Q: What does HSE03 give for HfNbIn in I4mm, No. 107?
A: The mean density of states in a window of roughly ±0.2 eV centred on E_F is 0.881 states/eV per atom and the average electron speed at the Fermi level is 2.593 10⁵ m/s.

Task: estimate the DFT (PBEsol) result for Nb2Pt in I4/mcm, No. 140 ((001) biaxial strain, ε = -1.6%).
Answer: mean density of states in a window of roughly ±0.2 eV centred on E_F 0.972 states/eV per atom, elastic strain energy 12.71 meV/atom and direction-averaged in-plane stress σ_ip (positive for tension) -7.386 GPa

Q: What does r2SCAN meta-GGA give for Mg2AgAl in P6_3/mmc, No. 194 (at the lattice parameters of Mg2PdAl)?
A: The mean density of states in a window of roughly ±0.2 eV centred on E_F is 0.253 states/eV per atom.

Q: What does LAK give for MoMnFeAl in P4mm, No. 99 ((100) biaxial strain, ε = +1.2%)?
A: The mean density of states in a window of roughly ±0.2 eV centred on E_F is 0.365 states/eV per atom, the average electron speed at the Fermi level is 2.714 10⁵ m/s, the elastic strain energy is 5.144 meV/atom and the direction-averaged in-plane stress σ_ip (positive for tension) is 5.455 GPa.

Q: What does DFT (PBEsol) give for YTiPt in P4/nmm, No. 129 (at the lattice parameters of YScPt)?
A: The mean density of states in a window of roughly ±0.2 eV centred on E_F is 1.089 states/eV per atom, the free-carrier plasma energy averaged over all directions is 3.048 eV, the intraband plasma frequency ω_p (E ∥ ab) is 3.331 eV, the Drude plasma frequency for light polarized along c is 2.384 eV, the (ρλ)_avg over directions is 14.49 10⁻¹⁶ Ω m² and the ρλ perpendicular to the c-axis is 12.85 10⁻¹⁶ Ω m².

Q: What does r2SCAN+rVV10 give for IrCuMg4 in P4/mmm (on the lattice of IrCuIn4)?
A: The mean density of states in a window of roughly ±0.2 eV centred on E_F is 0.331 states/eV per atom.

Task: estimate the r2SCAN meta-GGA result for CaCu2GaGe in I4mm, No. 107.
Answer: mean density of states in a window of roughly ±0.2 eV centred on E_F 0.389 states/eV per atom, free-carrier plasma energy averaged over all directions 6.139 eV, intraband plasma frequency ω_p (E ∥ ab) 5.628 eV, Drude plasma frequency for light polarized along c 7.052 eV, (ρλ)_avg over directions 11.01 10⁻¹⁶ Ω m² and ρλ perpendicular to the c-axis 11.90 10⁻¹⁶ Ω m²

Task: estimate the r2SCAN+SOC result for NbC in Cmcm, No. 63 (at the lattice parameters of NbB).
Answer: mean density of states in a window of roughly ±0.2 eV centred on E_F 0.537 states/eV per atom and average electron speed at the Fermi level 5.863 10⁵ m/s

Task: estimate the HSE06 hybrid DFT result for YNiB2 in Amm2.
Answer: mean density of states in a window of roughly ±0.2 eV centred on E_F 0.353 states/eV per atom and average electron speed at the Fermi level 3.977 10⁵ m/s

Q: What does HSE06 hybrid DFT give for Ba2SrAu in Amm2?
A: The mean density of states in a window of roughly ±0.2 eV centred on E_F is 0.716 states/eV per atom and the average electron speed at the Fermi level is 3.471 10⁵ m/s.

Q: What does DFT-LDA give for BaIrGe in P4/nmm, No. 129 (under biaxial strain of +3% in the (001) plane, other dimensions fixed)?
A: The mean density of states in a window of roughly ±0.2 eV centred on E_F is 0.771 states/eV per atom.

Task: estimate the HSEsol result for Au2Ge2BiSb in Pm, No. 6 (under uniaxial strain of -0.5% in the [001] direction) (remark: doubtful: it relaxed to a cell whose proportions differ from the given one's by over 8%).
Answer: mean density of states in a window of roughly ±0.2 eV centred on E_F 0.382 states/eV per atom, elastic strain energy 0.215 meV/atom and axial stress under uniaxial loading (tensile positive) -0.378 GPa

Task: estimate the HISS result for Ca2Au in I4/mmm, No. 139 (remark: doubtful).
Answer: mean density of states in a window of roughly ±0.2 eV centred on E_F 0.591 states/eV per atom and average electron speed at the Fermi level 6.021 10⁵ m/s

Task: estimate the MN15-L result for TiIn in Pmma, No. 51 (remark: doubtful: the average over energy may be far from the value at the Fermi level itself, and can even change the other way).
Answer: mean density of states in a window of roughly ±0.2 eV centred on E_F 0.966 states/eV per atom

Task: estimate the DFT (PBEsol) result for PbSi7 in Cmm2, No. 35.
Answer: mean density of states in a window of roughly ±0.2 eV centred on E_F 0.116 states/eV per atom, G_Hill 33.39 GPa, Young's modulus (Voigt–Reuss–Hill average) 86.76 GPa, ν_H 0.299, longitudinal acoustic velocity (polycrystalline average) 5.691 km s⁻¹ and polycrystalline transverse sound velocity 3.046 km s⁻¹

Q: What does HSE12s give for Mn3Pb in P6_3/mmc, No. 194?
A: The mean density of states in a window of roughly ±0.2 eV centred on E_F is 0.438 states/eV per atom, the spin polarization P close to the Fermi level is -24.98 % and the largest local magnetic moment (spin contribution) is 4.679 μ_B.

Task: estimate the BEEF-vdW result for ScGa2 in P6/mmm, No. 191.
Answer: mean density of states in a window of roughly ±0.2 eV centred on E_F 0.430 states/eV per atom and average electron speed at the Fermi level 5.455 10⁵ m/s

Q: What does r2SCAN meta-GGA give for InB3PSb3 in Pmm2, No. 25?
A: The mean density of states in a window of roughly ±0.2 eV centred on E_F is 0.234 states/eV per atom.

Task: estimate the DFT-LDA result for PtCoSi in F-43m.
Answer: mean density of states in a window of roughly ±0.2 eV centred on E_F 0.504 states/eV per atom and average electron speed at the Fermi level 5.725 10⁵ m/s

Task: estimate the PBEsol+SOC result for Pd8SnGe in C2/m, No. 12.
Answer: mean density of states in a window of roughly ±0.2 eV centred on E_F 0.471 states/eV per atom

Q: What does r2SCAN meta-GGA give for Ti2Ta2Ru in I4/mmm, No. 139?
A: The mean density of states in a window of roughly ±0.2 eV centred on E_F is 1.128 states/eV per atom.

Task: estimate the r2SCAN meta-GGA result for LuCo2Ge2 in I4/mmm, No. 139 (under uniaxial strain of +1.5% in the [001] direction).
Answer: mean density of states in a window of roughly ±0.2 eV centred on E_F 0.421 states/eV per atom, elastic strain energy 1.693 meV/atom and axial stress under uniaxial loading (tensile positive) 2.652 GPa

Task: estimate the DFT-LDA result for BaLaAg2Sb2 in P-3m1, No. 164 (at the lattice parameters of BaLaPd2Sb2).
Answer: mean density of states in a window of roughly ±0.2 eV centred on E_F 0.555 states/eV per atom

Task: estimate the r2SCAN meta-GGA result for LaPdP in P-6m2.
Answer: mean density of states in a window of roughly ±0.2 eV centred on E_F 0.274 states/eV per atom, average electron speed at the Fermi level 3.261 10⁵ m/s, free-carrier plasma energy averaged over all directions 2.114 eV, intraband plasma frequency ω_p (E ∥ ab) 2.276 eV, Drude plasma frequency for light polarized along c 1.744 eV and (ρλ)_avg over directions 44.53 10⁻¹⁶ Ω m²